Calculated properties

Co(iPr-amd)2 adsorbed on Si-terminated CoSi2(111) precovered with 16.1 Si per nm², 1.49 nm² cell, iPr-amd: N,N'-diisopropylacetamidinate
functional: rev-vdW-DF2
shortest Co-Si distance (adsorbate Co, surface Si): 2.59 angstrom
longest C-C bond length in the adsorbate: 1.54 angstrom
longest Co–N bond in the adsorbed species: 1.97 angstrom
longest C–N bond in the adsorbed species: 1.47 angstrom

atomic Co adsorbed on Co/Si-terminated CoSi(100) precovered with 13.7 Si per nm², cell cross-section 1.17 nm^2
functional: rev-vdW-DF2
shortest Co-Si distance (adsorbate Co, surface Si): 2.22 angstrom
shortest Co(adsorbate)–Co(surface) bond length: 2.68 angstrom